Crystal	Space group	Case	Theory	Remark	Result
rutile TiO2	P42/mnm	H on O's site	r²SCAN with HSE06 band edges + a polaron self-interaction correction	such peaks were too low in GaN; this method missed its lab check on levels	emission peak if radiative (hole capture at charge 0) 2.59 eV
GaInZnO₄	R3m	substitutional K impurity at the In site	r²SCAN with HSE06 band edges + a polaron self-interaction correction	such peaks were too low in GaN	emission peak if radiative (electron capture at charge -1) 0.94 eV
rutile SnO₂	P4₂/mnm	substitutional C impurity at the O site	r²SCAN with HSE06 band edges	an unsure finite-size correction; such peaks were too low in GaN	emission peak if radiative (electron capture at charge +6) 1.14 eV
MgO	Fm-3m	Ce on Mg's site	r²SCAN with HSE06 band edges	an unsure finite-size correction; such peaks were too low in GaN; not checked against measurements	emission peak if radiative (hole capture at charge +1) 2.32 eV
rutile MgF2	P42/mnm	Ga on Mg's site	r²SCAN with HSE06 band edges	such peaks were too low in GaN; this method missed its lab check on levels	emission peak if radiative (hole capture at charge -1) 4.63 eV
wurtzite BeO	-	interstitial Cu	r²SCAN with HSE06 band edges	a lower state may be missing; the carriers may be the host's own; such peaks were too low in GaN	emission peak if radiative (hole capture at charge -1) 5.52 eV
C	Fd-3m	interstitial Mo	r²SCAN with HSE06 band edges	a lower state may be missing; not converged with the cell's size; such peaks were too low in GaN	emission peak if radiative (electron capture at charge +1) 3.93 eV
HfSiO4	I41/amd	As on Si's site	r²SCAN with HSE06 band edges	such peaks were too low in GaN; this method missed its lab check on levels	emission peak if radiative (hole capture at charge -1) 2.66 eV
trigonal YOF	-	interstitial As	r²SCAN with HSE06 band edges	a lower state may be missing; such peaks were too low in GaN	emission peak if radiative (hole capture at charge -1) 2.23 eV
α-Si₃N₄	P31c	substitutional Mg impurity at the Si site, on the 6c site with 4 N neighbours at a mean 1.73 Å	r²SCAN with HSE06 band edges + a polaron self-interaction correction	such peaks were too low in GaN	emission peak if radiative (electron capture at charge -1) 3.39 eV
ZrO₂	Pca2₁	substitutional P impurity at the O site, on the 4a site with 3 Zr + 1 O neighbours at a mean 2.23 Å	r²SCAN with HSE06 band edges	such peaks were too low in GaN; this method missed its lab check on levels	emission peak if radiative (hole capture at charge -1) 2.19 eV
ordered Hf₀.₅Zr₀.₅O₂	P2₁	substitutional La impurity at the Zr site, an ordered alloy	r²SCAN with HSE06 band edges + a polaron self-interaction correction	such peaks were too low in GaN; this method missed its lab check on levels	emission peak if radiative (electron capture at charge 0) 3.66 eV
ZnTe	-	substitutional Ru impurity at the Zn site	r²SCAN+rVV10 with HSE06 band edges	such peaks were too low in GaN	emission peak if radiative (electron capture at charge 0) 1.01 eV
rhombohedral MoS₂	-	substitutional Co impurity at the Mo site	r²SCAN+rVV10 with HSE06 band edges	such peaks were too low in GaN; this method missed its lab check on levels	emission peak if radiative (electron capture at charge 0) 0.63 eV
YAG (Y3Al5O12)	Ia-3d	interstitial Zn	r²SCAN with HSE06 band edges	a lower state may be missing; a charge may not be stable; such peaks were too low in GaN	emission peak if radiative (hole capture at charge +1) 3.73 eV
wurtzite AlN	P63mc	C on N's site	r²SCAN with HSE06 band edges	such peaks were too low in GaN; this method missed its lab check on levels	emission peak if radiative (electron capture at charge 0) 3.08 eV